Computed values

Q: What does HSE06 with r2SCAN's spin-orbit shift give for a PbO/ZrS2 van der Waals heterostructure (remark: unreliable, as it has next to no gap)?
A: The calculated lower sheet's gap is 1.98 eV and the calculated upper sheet's gap is 3.56 eV.

Q: What does HSE06 with r2SCAN's spin-orbit shift give for a GaSe/HfS2 van der Waals heterostructure?
A: The calculated lower sheet's gap is 2.01 eV and the calculated upper sheet's gap is 2.98 eV.

Q: What does HSE06 with r2SCAN's spin-orbit shift give for SrFI on MoSi2N4?
A: The calculated lower sheet's gap is 2.40 eV and the calculated upper sheet's gap is 5.42 eV.

Q: What does HSE06 with r2SCAN's spin-orbit shift give for a WSSe/MoSe2 van der Waals heterostructure?
A: The calculated lower sheet's gap is 1.79 eV and the calculated upper sheet's gap is 1.90 eV.

Q: What does HSE06 with r2SCAN's spin-orbit shift give for ZrS2 on MoTeS?
A: The calculated lower sheet's gap is 1.49 eV and the calculated upper sheet's gap is 1.98 eV.

Task: estimate the HSE06 with r2SCAN's spin-orbit shift result for GaS on CdI2.
Answer: calculated lower sheet's gap 3.12 eV and calculated upper sheet's gap 3.30 eV

Q: What does HSE06 with r2SCAN's spin-orbit shift give for a ZnPS3/GeS van der Waals heterostructure?
A: The calculated lower sheet's gap is 2.38 eV and the calculated upper sheet's gap is 3.43 eV.

Task: estimate the HSE06 with r2SCAN's spin-orbit shift result for a GeSe/MoSi2N4 van der Waals heterostructure.
Answer: calculated lower sheet's gap 2.40 eV and calculated upper sheet's gap 1.82 eV